Calculated properties

When the neutral Hf vacancy (site 1 of 2) in a sheet of Hf₃PtS₈ (36-atom cell) is calculated with r²SCAN, the vertical distance between the top and bottom atoms is 3.086 Å, the mean outward relaxation of the nearest neighbours around the defect is -0.071 Å and the largest displacement of a host atom is 0.163 Å.
We ran HSE06 on the (001) face of EuIn₂Ir₄Ge₄ (space group I4̄2m) (8.7 Å film) (remark: doubtful: it includes the strain energy of another functional's geometry) and found that its surface energy γ is 1.9 J m-2.
We ran r2SCAN+rVV10 on substitutional S on the P site (next to 4 In) in In₅GaP₄As₂ (space group P4̄m2) (1 in 8) and found that its substitution energy E_sub is 0.1 eV.
When the (110) face of HfZr₃CN₃ (space group P4mm) (9.1 Å film) is calculated with r²SCAN, the mean NN distance is 2.192 Å, the film thickness (nucleus to nucleus) is 7.123 Å and the shortest nearest-neighbor distance is 2.080 Å.